1. SrSn3(PO4)4 (space group #4): PBEsol shear modulus 38 GPa, Young's modulus 92 GPa
2. NiZn4 (space group #229): r2SCAN density 6.54 g/cm³, energy above competing phases 131 meV/atom, cohesive energy 2.16 eV/atom, states at Fermi level 0.22 per eV per atom
3. AlTe (space group #12), Vac_Al^{0} center, aluminum chemical potential at its upper limit: r2SCAN+rVV10 formation energy 0.82 eV
4. LaNi2Rh3 (space group #191): r2SCAN spin polarisation of the current, negative for the minority spin 0.00 %, lowest plasma frequency of any direction 4.33 eV, highest plasma frequency of any direction 4.84 eV, resistivity times mean free path 9.2 10⁻¹⁶ Ω m², resistivity times mean free path, along the best axis 9.1 10⁻¹⁶ Ω m², resistivity times mean free path, along the worst axis 9.6 10⁻¹⁶ Ω m²
5. Er2Pt9Ga3 (space group Cmcm): r2SCAN volume 16.5 Å³ per atom
6. Ta32GaSe7 (space group #99): r2SCAN+rVV10 bulk modulus 107 GPa
7. Mg3CdIn5Ga3S16 (space group #1): r2SCAN density 4.14 g/cm³, cohesive energy 3.60 eV/atom
8. LaRuAl (space group #129): r2SCAN bulk modulus 69 GPa
9. trippkeite (CuAs2O4), (110) face: r2SCAN+U surface energy 0.16 J/m²
10. ZrMn6AlSn5 (space group #187), pair: Mn Sn: a learned potential cost of the cheapest exchange of two atoms by a learned potential, in cells that it relaxed and DFT didn't 2.00 eV, height of the lowest other order in the smallest cells, or in any if it lies clearly below the crystal, by a learned potential, in cells that it relaxed and DFT didn't 139 meV per atom
11. Cs3P7 (space group #76): HSE06 theoretical least direct gap 3.14 eV, theoretical band gap with spin-orbit coupling 3.10 eV
12. CuNi2Te2 (space group #25): r2SCAN density 8.18 g/cm³, energy above competing phases 88 meV/atom, cohesive energy 3.62 eV/atom, states at Fermi level 0.62 per eV per atom